La2RuCuSb4 (space group #115), +1% (100) biaxial strain, out-of-plane dimension fixed by DFT (PBEsol) → DOS within ~0.2 eV of EF 0.748 states/eV per atom, highest spin moment of any atom 0.000 μB
Ti3Ag (space group #221), +2% (001) biaxial strain, out-of-plane dimension fixed by DFT (PBE) → DOS within ~0.2 eV of EF 1.703 states/eV per atom, mean Fermi speed 1.609 10⁵ m/s, DOS spin polarization near EF -17.29 %, highest spin moment of any atom 0.283 μB, strain-induced change in total energy 9.037 meV per atom, half-trace of the in-plane stress tensor (compression negative) 4.391 GPa
B20 MnSi, +1.6% strain applied along the [111] axis by AM05 → DOS within ~0.2 eV of EF 0.743 states/eV per atom, DOS spin polarization near EF -29.21 %, highest spin moment of any atom 0.902 μB [measured: unstrained MnSi (B20, P213): ordered moment 0.4 μB (for Mn, approximate, helical ordered state)]
HfZr2Se6 (space group #164) by WC (remark: doubtful) → DOS within ~0.2 eV of EF 0.276 states/eV per atom
Mn2HgSi (space group #47), at the lattice parameters of Mn2HgGe by DFT (r2SCAN) → DOS within ~0.2 eV of EF 0.564 states/eV per atom, mean Fermi speed 4.052 10⁵ m/s, DOS spin polarization near EF -45.58 %, highest spin moment of any atom 3.474 μB
VOBr, 2D sheet by DFT (PBE) → DOS within ~0.2 eV of EF 0.807 states/eV per atom, DOS spin polarization near EF 100 %, highest spin moment of any atom 1.888 μB
TiVSi2 (space group Pmmm) by DFT (PBEsol) → DOS within ~0.2 eV of EF 0.703 states/eV per atom, mean Fermi speed 3.659 10⁵ m/s
TiWSi4 (space group #22) by DFT (PBE) → DOS within ~0.2 eV of EF 0.329 states/eV per atom
HfZrTi2Si4 (space group #47) by DFT (r2SCAN) → DOS within ~0.2 eV of EF 0.500 states/eV per atom
Hf3Ge (space group #223), at the lattice parameters of Nb3Ge by DFT (r2SCAN) → DOS within ~0.2 eV of EF 0.929 states/eV per atom, isotropic shear modulus μ (Hill approximation) 79.92 GPa, Young's modulus (Voigt–Reuss–Hill average) 212.6 GPa, elastic constant C11 383.6 GPa, elastic constant C12 120.8 GPa, elastic constant C44 56.62 GPa
BaHfPt2 (space group #38) by DFT (PBE) → DOS within ~0.2 eV of EF 0.722 states/eV per atom, mean Fermi speed 3.113 10⁵ m/s
WReO6 (space group #123), +3% equibiaxial strain in (110) by WC → DOS within ~0.2 eV of EF 0.173 states/eV per atom, strain-induced change in total energy 32.90 meV per atom, half-trace of the in-plane stress tensor (compression negative) 12.27 GPa
FeSe, 2D sheet, biaxial strain ε∥ = +1.5% by DFT (PBEsol) (remark: doubtful) → DOS within ~0.2 eV of EF 0.667 states/eV per atom, strain-induced change in total energy 3.764 meV per atom, mean in-plane stress (σxx + σyy)/2 (negative in compression) 1.222 N/m
AgCu3Ni2Sn2 (space group #6) by DFT (PBE) → DOS within ~0.2 eV of EF 0.424 states/eV per atom
PtNiCu3 (space group #160), +3% (0001) biaxial strain, out-of-plane dimension fixed by DFT (LDA) → DOS within ~0.2 eV of EF 0.851 states/eV per atom, DOS spin polarization near EF -40.55 %, highest spin moment of any atom 0.376 μB
LaAsP2 (space group #12), +3% (010) biaxial strain, out-of-plane dimension fixed by DFT (r2SCAN) → DOS within ~0.2 eV of EF 0.475 states/eV per atom, strain-induced change in total energy 19.54 meV per atom, half-trace of the in-plane stress tensor (compression negative) 4.570 GPa